Calculated properties

r2SCAN ΔSCF predicts that the H_i–Sn_Hf center in monoclinic HfO2 (P21/c) (charge +1, atom: O with 1 H at 0.98 Å, 1 Sn at 2.17 Å and 2 Hf at 2.20 to 2.27 Å, 1.0 Å from the defect) (remark: such values missed their lab check) has an O 1s BE shift referenced to the same crystallographic site in the pristine host of 2.63 eV, a ΔE_B(O 1s) relative to the perfect-crystal O site average of 2.39 eV, an O 1s BE shift due to initial-state effects, relative to the same lattice site in the pristine bulk of 2.06 eV and a ΔE_B(O 1s) due to final-state effects (vs. the same site in the pristine host) of 0.57 eV.